{"compound": "CSi₆Sn", "space_group": "Pm", "method": "vdW-DF2", "remark": "doubtful: it includes the strain energy of another functional's geometry", "energy of mixing from SnSi3 and CSi3 in the P3m1 structure [meV/atom]": 39.68}